When BaSrGa2Se5 [C2/c, No. 15] is calculated with r2SCAN, the crystal density is 4.79 g/cc, the ΔE vs. competing phases is 55 meV atom⁻¹ and the atomization energy per atom is 3.93 eV/atom.
We ran r2SCAN on the Sc6Mn3Ni6RuGa2(112) surface [C2/m, No. 12] and found that its surface energy is 1.85 J/m².
We ran r2SCAN on manganese(II) phosphide [P-3m1, No. 164] and found that its rigidity modulus is 29 GPa and its E-modulus is 76 GPa.
When ZnPd2SiO5 [I-42d, No. 122] is calculated with r2SCAN, the V/N is 12.2 Å³/atom.
We ran r2SCAN on VMnB [Cmcm, No. 63] and found that its largest local moment is 3.10 Bohr magnetons, its magnetization is 0.00 T, its absolute value of the spin polarization at EF is 0.00 % and its FM stabilisation energy against the most favourable competing order is -76 meV per magnetic atom.
We ran r2SCAN on Fe8Rh7Ag [Pm-3m, No. 221] and found that its V/N is 13.6 Å³/atom.
When ZrTiCr2Ge2 [Pmc21] is calculated with r2SCAN, the rigidity modulus is 77 GPa and the E-modulus is 190 GPa.
When LiIrP2 [P63/mmc, No. 194] is calculated with HSEsol, the computed band-gap energy is 0.27 eV.
When Th3P2N2 [I213] is calculated with r2SCAN, the crystal density is 9.64 g/cc, the ΔE vs. competing phases is 468 meV atom⁻¹ and the atomization energy per atom is 6.27 eV/atom.
We ran r2SCAN on MnCoAl2 [P42/mmc, No. 131] (remark: not an altermagnet) and found that its current spin polarization along the optimal direction is 0.00 %, its maximum altermagnetic spin splitting is 0.00 eV and its mean altermagnetic band splitting is 0.000 eV.
When LuScV2Ge2 [I4mm, No. 107] is calculated with r2SCAN, the E_form is -0.68 eV/atom.
We ran HSE06 on CsVF3 [P63/mmc, No. 194] and found that its computed smallest direct gap is 3.99 eV.